formula; symmetry; system; theory; remark; result
delafossite ScCuO2; #166; -0.8% strain applied along the [1-100] axis; rVV10; -; "energy relative to the unstrained structure 0.541 meV/atom; longitudinal stress in uniaxial tension (+) or compression (−) -1.384 GPa"
CoNi3Ga4Ge4 (cobalt nickel gallium germanide); #121; -3.6% strain along the [110] axis, no transverse cell relaxation; PET-OMat-S (machine-learned potential); -; "energy relative to the unstrained structure 10.51 meV/atom; longitudinal stress in uniaxial tension (+) or compression (−) -6.520 GPa"
Ge2Si; P-3m1; +1.5% biaxial strain in the (0001) plane; PET-MAD-S 1.6 (machine-learned potential); -; "energy relative to the unstrained structure 4.859 meV/atom; mean in-plane stress σ∥ (positive = tensile) 2.305 GPa"
zinc blende MgSe; -; +2.25% (111) biaxial strain, out-of-plane dimension fixed; PBEsol+D3; -; "energy relative to the unstrained structure 9.169 meV/atom; mean in-plane stress σ∥ (positive = tensile) 2.384 GPa"
Al3NAs2; #119; +0.75% strain applied along the [110] axis; mBEEF; -; "energy relative to the unstrained structure 0.396 meV/atom; longitudinal stress in uniaxial tension (+) or compression (−) 1.004 GPa"
HfSnO4 (hafnium tin oxide); #65; biaxially strained by +1% in the (001) plane; SevenNet-0 (machine-learned potential); -; "energy relative to the unstrained structure 2.299 meV/atom; mean in-plane stress σ∥ (positive = tensile) 2.857 GPa"
MgTe (magnesium telluride); #166; -2% strain applied along the [11-20] axis; r²SCAN+D3(BJ); -; "energy relative to the unstrained structure 1.555 meV/atom; longitudinal stress in uniaxial tension (+) or compression (−) -0.763 GPa"
Pb3ZnSTe2Se; #6; +1.2% strain applied along the [001] axis; r2SCAN meta-GGA; -; "energy relative to the unstrained structure 0.373 meV/atom; longitudinal stress in uniaxial tension (+) or compression (−) 0.316 GPa"
Al2CS; #115; +6.75% [001]/[110] shear strain; DFT-LDA; -; "energy relative to the unstrained structure 18.07 meV/atom; shear stress τ 5.724 GPa"
K3P (potassium phosphide); #194; biaxially strained by +3.6% in the (0001) plane; DFT (PBEsol); -; "energy relative to the unstrained structure 9.677 meV/atom; mean in-plane stress σ∥ (positive = tensile) 1.185 GPa"
ordered TiTa0.5Nb0.5Cu4; #12; +2% (010) biaxial strain, out-of-plane dimension fixed; PET-OMAD-S (machine-learned potential); -; "energy relative to the unstrained structure 11.76 meV/atom; mean in-plane stress σ∥ (positive = tensile) 6.897 GPa"
beta-Y2Si2O7; C2/m; -2% biaxial strain in the (001) plane; MACE-MPA-0 (machine-learned potential); -; "energy relative to the unstrained structure 6.447 meV/atom; mean in-plane stress σ∥ (positive = tensile) -3.893 GPa"
Al2NP; #156; biaxially strained by +1% in the (0001) plane; PET-OMAD-S (machine-learned potential); -; "energy relative to the unstrained structure 1.760 meV/atom; mean in-plane stress σ∥ (positive = tensile) 1.849 GPa"
NaScPb2O6; R3; +1% biaxial strain in the (10-10) plane; MACE-MPA-0 (machine-learned potential); -; "energy relative to the unstrained structure 1.348 meV/atom; mean in-plane stress σ∥ (positive = tensile) 1.532 GPa"
α-cristobalite SiO2; P41212; +2% uniaxial strain along [001]; BKS (force field); -; "energy relative to the unstrained structure 0.718 meV/atom; longitudinal stress in uniaxial tension (+) or compression (−) 0.812 GPa"
intermetallic CaCu4In; #216; +1.5% strain applied along the [001] axis; PET-OMat-S (machine-learned potential); -; "energy relative to the unstrained structure 0.916 meV/atom; longitudinal stress in uniaxial tension (+) or compression (−) 1.213 GPa"
Sc2InAl3N6; P-3m1; +0.8% biaxial strain in the (0001) plane; PET-OMAD-S (machine-learned potential); -; "energy relative to the unstrained structure 2.133 meV/atom; mean in-plane stress σ∥ (positive = tensile) 4.247 GPa"
HgSc2Se2Te2; C2; +1.5% biaxial strain in the (001) plane; DFT (PBEsol); -; "energy relative to the unstrained structure 1.679 meV/atom; mean in-plane stress σ∥ (positive = tensile) 0.574 GPa"
Cu2ZnSiS2Se2; Fmm2; -3% biaxial strain in the (001) plane, other dimensions held; MACE-MPA-0 (machine-learned potential); -; "energy relative to the unstrained structure 18.60 meV/atom; mean in-plane stress σ∥ (positive = tensile) -5.327 GPa"
wurtzite GaP; -; biaxially strained by +1.5% in the (10-10) plane; PET-OMat-S (machine-learned potential); -; "energy relative to the unstrained structure 4.866 meV/atom; mean in-plane stress σ∥ (positive = tensile) 2.441 GPa"
intermetallic RbMgBi; #129; biaxially strained by -0.75% in the (110) plane; r2SCAN meta-GGA; -; "energy relative to the unstrained structure 0.586 meV/atom; mean in-plane stress σ∥ (positive = tensile) -0.354 GPa"
LuMoO4Cl; #2; biaxially strained by +1% in the (001) plane; optPBE-vdW; -; "energy relative to the unstrained structure 1.419 meV/atom; mean in-plane stress σ∥ (positive = tensile) 1.481 GPa"
pyrochlore Sc2Si2O7; #227; biaxially strained by -2% in the (111) plane; rigid-ion Morse (force field); -; "energy relative to the unstrained structure 1.991 meV/atom; mean in-plane stress σ∥ (positive = tensile) -1.771 GPa"
LaScTa2O8 (lanthanum scandium tantalum oxide); #5; biaxially strained by -1% in the (100) plane; r2SCAN meta-GGA; -; "energy relative to the unstrained structure 2.373 meV/atom; mean in-plane stress σ∥ (positive = tensile) -3.130 GPa"
KSr2O6I; R-3; -1.5% biaxial strain in the (11-20) plane; r2SCAN meta-GGA; -; "energy relative to the unstrained structure 2.440 meV/atom; mean in-plane stress σ∥ (positive = tensile) -1.741 GPa"
ordered Sn0.2Ge0.8S0.2Se0.8; #160; -3% strain along the [0001] axis, no transverse cell relaxation; DFT (PBEsol); doubtful: it relaxed to a cell whose proportions differ from the given one's by over 8%; "energy relative to the unstrained structure 3.998 meV/atom; longitudinal stress in uniaxial tension (+) or compression (−) -2.021 GPa"
Fe2AlSi; P4/mmm; -3.6% biaxial strain in the (100) plane; MACE-MPA-0 (machine-learned potential); -; "energy relative to the unstrained structure 36.79 meV/atom; mean in-plane stress σ∥ (positive = tensile) -15.21 GPa"
ordered CsSnCl2.5I0.5; #38; biaxially strained by -2% in the (001) plane; mBEEF; -; "energy relative to the unstrained structure 5.880 meV/atom; mean in-plane stress σ∥ (positive = tensile) -1.177 GPa"
Ti3AlC (titanium aluminum carbide); #221; +0.75% strain applied along the [110] axis; SevenNet-l3i5 (machine-learned potential); -; "energy relative to the unstrained structure 0.440 meV/atom; longitudinal stress in uniaxial tension (+) or compression (−) 1.284 GPa"
TiTa4; R-3m; -3.6% biaxial strain in the (0001) plane, other dimensions held; PET-OMAD-S (machine-learned potential); -; "energy relative to the unstrained structure 51.71 meV/atom; mean in-plane stress σ∥ (positive = tensile) -14.35 GPa"
Cs2BaCaZnSe4; Cm; +3% biaxial strain in the (010) plane; PET-OMAD-S (machine-learned potential); -; "energy relative to the unstrained structure 5.056 meV/atom; mean in-plane stress σ∥ (positive = tensile) 0.703 GPa"
laitakarite (Bi4Se3); #166; -4.5% strain along the [1-100] axis, no transverse cell relaxation; SCAN+rVV10; -; "energy relative to the unstrained structure 16.96 meV/atom; longitudinal stress in uniaxial tension (+) or compression (−) -4.022 GPa"